Formula & Space group & Case & Method & Remark & Result & experimental value \\
\hline
tetragonal Ag$_8$Cu & #139 & - & PBEsol & doubtful & density of states within about 0.2 eV of the Fermi level 0.250 states/eV per atom & - \\
α-GeTe & R3m & at 2 GPa & PBEsol & without LO-TO splitting & highest zone-center phonon 110 cm-1 & GeTe (rhombohedral, R3m) at ambient pressure: highest zone-centre phonon 122 cm⁻¹ (A1 mode, Raman) \\